Computed values

Crystal & Symmetry & Case & Theory & Remark & Result \\
\hline
Zr-Fe compound Zr$_3$Fe & Cmcm & (100) slab, film 8.1 angstroms in thickness & DFT-r2SCAN & - & DOS within ~0.2 eV of E$_F$ 0.944 states/eV per atom; spin polarization near E$_F$ -8.49 %; largest on-site spin moment 2.633 μ_B \\
AgTeF6 & Fm-3m & - & r2SCAN+SOC & - & DOS within ~0.2 eV of E$_F$ 0.175 states/eV per atom \\
Rh-Pt compound Rh$_2$Pt$_7$ & P$\bar{3}$1m & (10$\bar{1}$0) slab, film 16.5 angstroms in thickness & DFT-PBEsol & - & DOS within ~0.2 eV of E$_F$ 1.894 states/eV per atom \\
Fe6ZrGe4 & R-3m & (0001) surface, 6.6 Å film & DFT (LDA) & not the ground state; doubtful & DOS within ~0.2 eV of E$_F$ 0.865 states/eV per atom; spin polarization near E$_F$ -7.71 % \\
Mg5TiIr6 & - & (001) film, about 13 Å thick ({110} on the underlying cubic axes), with Cd for the outermost Mg & DFT-r2SCAN & - & DOS within ~0.2 eV of E$_F$ 0.414 states/eV per atom \\
Fe & - & (0001) film, about 8 Å thick, with Ag for the outermost Fe & DFT (LDA) & - & DOS within ~0.2 eV of E$_F$ 0.951 states/eV per atom; spin polarization near E$_F$ 26.90 %; largest on-site spin moment 0.482 μ_B \\
Pt-Zn-Al compound Pt$_4$ZnAl$_3$ & I4/mmm & (100) slab, film 8.0 angstroms in thickness & DFT-HSE06 & doubtful & DOS within ~0.2 eV of E$_F$ 0.193 states/eV per atom \\
HfTaNiSi$_2$ (hafnium tantalum nickel silicide) & C2/m & - & DFT-PBEsol & - & DOS within ~0.2 eV of E$_F$ 0.489 states/eV per atom; modulus of rigidity (Hill average) 106.5 GPa; VRH Young's modulus 271.8 GPa; VRH Poisson's ratio 0.276; longitudinal wave speed c$_L$ in a polycrystal 5.628 km/s; transverse sound velocity v$_t$ of the polycrystalline aggregate 3.133 km/s \\
Heusler MgNi2In & Fm-3m & (110) surface, 8.6 Å film & DFT (LDA) & - & DOS within ~0.2 eV of E$_F$ 0.488 states/eV per atom \\
SrRhZn & - & (100) film, about 9 Å thick (on the ordered crystal's own axes) & DFT-r2SCAN & doubtful & DOS within ~0.2 eV of E$_F$ 0.317 states/eV per atom \\
La-Ir-Sn compound LaIrSn$_3$ & I4mm & (100) slab, film 7.1 angstroms in thickness & r2SCAN+SOC & - & DOS within ~0.2 eV of E$_F$ 0.470 states/eV per atom \\
CaScSb (calcium scandium antimonide) & I4/mmm & - & r2SCAN-L & - & DOS within ~0.2 eV of E$_F$ 1.079 states/eV per atom \\